DFT results

monoclinic CuO in C2/c / PBE0 / computed Eg 3.38 eV
orthorhombic TiV4Al in Cmmm / r2SCAN+SOC / magnetocrystalline anisotropy constant 0.033 MJ/m³ / magnetocrystalline anisotropy (MCA) 0.0046 meV per magnetic atom